Simulation summary

| formula | symmetry | functional | remark | mixing enthalpy with respect to R-3c YAlO3 and R-3c ScAlO3 [meV atom⁻¹] |
|---|---|---|---|---|
| YScAl2O6 | R32 | AM05 | doubtful: the cell and its end members may not have kept one structure | 14.15 |